Compound, Space group, Case, experiment, Functional, Remark, max. atomic spin moment m_s [μ_B]
Rb2NiCl5(1 0 0), "I4mm, no. 107", slab thickness = 7.0 Å, -, vdW-DF2, -, 0.657
BaMoF6, -, "thin film exposing the (11-20) face, about 11 Å thick, orientation given in the ordered crystal's axes, with chlorine in place of the outermost fluorine", -, GGA-PBEsol, -, 1.368
Rb2CuCl2Br2(0 0 1), "Cmce, no. 64", slab thickness = 3.6 Å, -, HSE, -, 0.574
trirutile Ta2VO6, -, -, -, r²SCAN+rVV10, not the ground state, 2.192
double perovskite Sr2GdRuO6, -, -, -, MS1, not the ground state, 6.824
CuMoO4-III(0 1 0), -, slab thickness = 9.7 Å, -, GGA-PBEsol, not the ground state; doubtful: two programs disagree under PBEsol, 0.635
RbCrSe2(11-20), "R3m, no. 160", slab thickness = 7.6 Å, -, r²SCAN, -, 3.300
Mn4SnO8, "C2/m, no. 12", -, -, GGA-PBEsol, not the ground state, 3.397
CrSbSe, "P2_13, no. 198", -, -, GGA-PBEsol, -, 2.891
CrSn4Se8, "R-3m, no. 166", -, -, HSE, -, 3.164
orthorhombic BeSiN2, Pna21, "Nb substituting for Si, 1 in 8", -, HSE, doubtful: two programs disagree under PBEsol, 0.483
BaV3O8, "P2_1/m, no. 11", -, -, SOGGA11, -, 0.769
NiSbO2(1 1 0), "C222_1, no. 20", slab thickness = 8.8 Å, -, HSE, -, 1.071
Ti2WAgAl8, "P4mm, no. 99", "cadmium at the aluminum position (next to 8 Al and 4 W), 1 in every 16 substituted", -, r²SCAN, "doubtful: a missing or small moment may come from starting with too little spin, or none", 0.000
Ca4FeO5(1 0 0), "I4/m, no. 87", slab thickness = 3.7 Å, -, HSE, -, 3.546
EuHBr(1 0 0), "P4/nmm, no. 129", slab thickness = 4.1 Å, -, HSE, -, 6.724
Ca2LaRuO6, "R-3, no. 148", -, -, LDA, -, 1.917
EuCrO3, -, "thin film exposing the (001) face, around 8 angstroms thick, outermost oxygen swapped out for sulfur", -, HSE, -, 6.146
AlBr4, "P-1, no. 2", "neutral hydrogen in an interstitial position, 30-atom host supercell", -, r²SCAN+D3(BJ), doubtful, 0.807
InMnGaF6(11-20), "P312, no. 149", slab thickness = 10.9 Å, -, r²SCAN+rVV10, -, 4.428
Na2Li2IrO4, "C2/m, no. 12", -, -, r²SCAN, -, 0.539
RbGeFBr2, "P2_1/m, no. 11", "neutral bromine vacancy, 40-atom host supercell", -, GGA-PBEsol, doubtful: the result may have an error that comes from the set-up or the analysis, 0.093
VInF3, Pm-3m, -, -, GGA-PBEsol, -, 2.303
BaMnF6, "R-3m, no. 166", -, -, AM05, -, 2.611
MnNi3(0001), "P6_3/mmc, no. 194", slab thickness = 6.1 Å, -, HISS, -, 4.268
K4HClBr2, "P2/m, no. 10", "oxygen at the chlorine position, 1 in every 4 substituted", -, GGA-PBEsol, "doubtful: differences from other cells or methods may come from unequal k-meshes, smearings or other settings", 0.792
PuOF, "P4/nmm, no. 129", -, -, rMS-RPBEl, -, 5.017
Rb2LiCrI6, "P-3m1, no. 164", -, -, HISS, -, 3.332
RbAmCO5, "P6_3/mmc, no. 194", -, -, GGA-PBEsol, -, 3.326
DyNbO4, C2/c, -, -, HISS, -, 4.936
NiNbO4(1 0 0), "I4_1md, no. 109", slab thickness = 9.8 Å, -, GGA-PBEsol, -, 1.229
spinel Ni2GeO4, -, -, "ordered moment 2.2 μB (cubic, for Ni, 4.2 K)", LDA+U, -, 1.751